zinc-blende cuprous chloride [F-43m], started as R3m / PET-MAD-S 1.6 (machine-learned potential) / formation energy -0.55 eV per atom; vs measured: formation enthalpy = -137 kJ/mol (298 K)
yttrium orthoaluminate [R-3c], started as R3c / optB88-vdW / formation energy -3.69 eV per atom; vs measured: YAlO3 (perovskite, Pnma): formation enthalpy = -1813.4 kJ/mol (298 K)
lanthanum tantalate [P-4m2] / DFT (PBE) / formation energy -2.92 eV per atom
HfN<sub>4</sub>TaTi<sub>2</sub> [P2/m] / DFT (PBE) / formation energy -1.48 eV per atom
Ru3Co5Si8 [Cm] / MACE-MPA-0 (machine-learned potential) / formation energy -0.52 eV per atom
Sn2CO6 [C222] / DFT (PBE) / formation energy -1.06 eV per atom
In4PAs2Sb [P3m1] / DFT (PBEsol) / formation energy -0.13 eV per atom
ordered Ge<sub>0.1</sub>Si<sub>0.9</sub> [I-4] / DFT (PBE) / formation energy 0.00 eV per atom
potassium plumbate [Cmcm] / DFT (PBEsol) / formation energy -1.27 eV per atom
ordered Sn<sub>0.25</sub>Ge<sub>0.75</sub>Cl<sub>2</sub> [P-6m2] / r2SCAN+rVV10 (remark: doubtful: it includes the strain energy of another functional's geometry) / formation energy -0.78 eV per atom
Co<sub>3</sub>Gd<sub>2</sub>Si<sub>5</sub> [Ibam] / PBE+U / formation energy -0.74 eV per atom
TiC [P3m1] / DFT (LDA) (remark: doubtful: it includes the strain energy of another functional's geometry) / formation energy 0.25 eV per atom; vs measured: TiC (Fm-3m): formation enthalpy = -183.4 kJ/mol (298 K)
BiSb<sub>3</sub>Te<sub>6</sub>, 2D slab / MACE-MPA-0+D3(BJ) (machine-learned potential) / formation energy -0.07 eV per atom
GeSSe [P3m1] / optB88-vdW / formation energy -0.22 eV per atom
ordered Ba<sub>0.5</sub>Sr<sub>0.5</sub>TiO<sub>3</sub> [P4/mmm] / SevenNet-0+D3(BJ) (machine-learned potential) / formation energy -3.25 eV per atom
Ba<sub>2</sub>BiO<sub>6</sub>Y [P4/mmm] / DFT (PBE) (remark: doubtful: it includes the strain energy of another functional's geometry) / formation energy -2.36 eV per atom